Calculated properties

* Li5AtCl4 [P3m1]: DFT-r2SCAN energy above hull 39 meV/atom, density 2.75 g/cm³, formation energy with spin-orbit coupling -1.827 eV/atom
* Rb3CdMn2Cl9 [P-3m1]: r2SCAN+U+rVV10 mean Bader charge (Rb) 0.89 e, mean Bader charge (Cd) 1.24 e, mean Bader charge (Mn) 1.47 e, mean Bader charge (Cl) -0.76 e
* Sr3Ir4Sn4 [I-43m]: DFT-r2SCAN states at Fermi level with spin-orbit coupling 0.65 per eV per atom
* Y6O5F8 [P1]: DFT-r2SCAN mean Bader charge (Y) 2.31 e, mean Bader charge (O) -1.43 e, mean Bader charge (F) -0.84 e
* ScHfGaGe3 [Amm2]: DFT-r2SCAN mean Bader charge (Sc) 1.48 e, mean Bader charge (Hf) 1.46 e, mean Bader charge (Ga) -0.24 e, mean Bader charge (Ge) -0.90 e
* EuFe2(SeO3)4 [P2/m]: r2SCAN+U volume 14.1 Å³ per atom
* PtSeCl [P42/mmc]: DFT-r2SCAN absorption of a small sphere in water (400 to 700 nm) 24 μm²/μm³, absorption of a small sphere in water (700 to 1350 nm) 0.41 μm²/μm³
* Y7Ir2Bi2 [Imm2]: DFT-r2SCAN states at Fermi level with spin-orbit coupling 0.55 per eV per atom
* Sc2Fe5SiB2 [Pbam]: DFT-r2SCAN field gradient Vzz (B) -0.13 ×10²¹ V/m², field gradient's asymmetry (B) 0.94, quadrupole coupling size (B) 0.126 MHz, highest NQR line (B) 0.072 MHz
* V3SeBr7 [Cm]: r2SCAN+U+rVV10 shifted to the HSE06 gap theoretical onset above band gap 0.06 eV, onset of direct absorption at 10 per μm 2.25 eV, direct absorption at 589 nm 2.4 per μm, efficiency of an ideal solar cell 0.5 μm thick by direct absorption 20.3 %
* Ho2S3 [Pnma]: DFT-r2SCAN hole mass (along c) 0.44 m_e, hole mass (along a) 0.86 m_e, hole mass (along b) 1.8 m_e
* Tl2MgU2Se6 [C2/m]: DFT-HSE06 theoretical band gap 2.01 eV
* Ba2Cd3In [Cm]: DFT-r2SCAN states at the Fermi level per eV per atom of its element (Ba 5d) 0.81, states at the Fermi level per eV per atom of its element (Cd 4d) 0.006, states at the Fermi level per eV per atom of its element (In 5s) 0.032, states at the Fermi level per eV per atom of its element (In 5p) 0.84
* SrBi4S7 [Cm]: r2SCAN shifted to the HSE06 gap+SOC refractive index at 589 nm (at 43° from c) 3.89, refractive index at 589 nm (at 30° from a) 3.97, refractive index at 589 nm (along b) 4.40
* TaW2Mo [Immm]: DFT-r2SCAN volume 16.3 Å³ per atom
* Eu3Ni13B2 [P6/mmm]: DFT-r2SCAN mean Bader basin volume (Eu) 16.8 Å³, mean Bader basin volume (Ni) 12.8 Å³, mean Bader basin volume (B) 7.7 Å³
* Sr2PtCuP2 [P-6m2]: DFT-r2SCAN shear modulus 45.4 GPa, Young's modulus 115 GPa, Poisson ratio 0.27, density 6.41 g/cm³, hydrostatic bulk modulus 79.7 GPa, universal anisotropy index 0.23
* LaNiSiH [P4/nmm]: DFT-HSE06 theoretical band gap 0.00 eV
* Ag2TeO4 [C2/m]: DFT-r2SCAN volume 13.5 Å³ per atom
* WPt3Zn2 [P4/mmm]: DFT-r2SCAN electrons per atom (filled shells, W 5d) 4.9, band centre from the Fermi level (filled shells, W 5d) -3.36 eV, electrons per atom (filled shells, Pt 5d) 9.1, band centre from the Fermi level (filled shells, Pt 5d) -3.98 eV, electrons per atom (filled shells, Zn 3d) 10, band centre from the Fermi level (filled shells, Zn 3d) -7.56 eV
* La3CoAg [Pnma]: DFT-r2SCAN plasma frequency 2.04 eV, rms Fermi velocity 2.34 ×10⁵ m/s, resistivity times mean free path 30.3 ×10⁻¹⁶ Ω m², lowest plasma frequency 1.65 eV, highest plasma frequency 2.58 eV, resistivity times mean free path along best axis 19.9 ×10⁻¹⁶ Ω m²
* Mg14CrBi [Amm2]: DFT-r2SCAN formation energy 0.02 eV per atom
* La5MgTe8 [I-4]: r2SCAN+rVV10 mean Bader basin volume (La) 23.2 Å³, mean Bader basin volume (Mg) 8.3 Å³, mean Bader basin volume (Te) 40.2 Å³
* Ti6Ge2Si [P-62m]: DFT-r2SCAN elastic constant (C11) 266 GPa, elastic constant (C12) 86.9 GPa, elastic constant (C13) 99.6 GPa, elastic constant (C33) 189 GPa, elastic constant (C44) 97.6 GPa
* MnF4 [P21/c]: r2SCAN+U+rVV10 mean spins with what they induce (Mn) 3 μB
* MgFeGa4O8 [Cm]: r2SCAN+U electrons per atom (filled shells, Fe 3d) 6.2, band centre from the valence band top (filled shells, Fe 3d) -3.25 eV, electrons per atom (filled shells, Ga 4s) 0.5, band centre from the valence band top (filled shells, Ga 4s) -7.87 eV, electrons per atom (filled shells, Ga 4p) 0.7, band centre from the valence band top (filled shells, Ga 4p) -5.86 eV
* KScSiSe4 [P21/m]: r2SCAN+rVV10 mean Bader charge (K) 0.84 e, mean Bader charge (Sc) 1.82 e, mean Bader charge (Si) 2.30 e, mean Bader charge (Se) -1.24 e
* BaGeSe3 [Cmce]: DFT-r2SCAN r2SCAN gap without the coupling 1.22 eV
* SrMg3Pt [P21/m]: DFT-r2SCAN shear modulus 12.7 GPa, Young's modulus 34.2 GPa, Poisson ratio 0.35, density 4.78 g/cm³, hydrostatic bulk modulus 37.4 GPa, universal anisotropy index 5.3
* TlIrIO6 [P312]: DFT-r2SCAN sizes of spin moments (with spin-orbit coupling, Ir) 0.40 μB
* GdTm(PO4)2 [I-4m2]: DFT-r2SCAN nearest neighbours (P–O) 1.54 Å, nearest neighbours (Tm–O) 2.30 Å, nearest neighbours (Gd–O) 2.32 Å
* PdAlCr4S8 [I-4m2]: DFT-r2SCAN elastic constant (C11) 164 GPa, elastic constant (C12) 72.1 GPa, elastic constant (C13) 68.8 GPa, elastic constant (C33) 128 GPa, elastic constant (C44) 41.4 GPa, elastic constant (C66) 43.6 GPa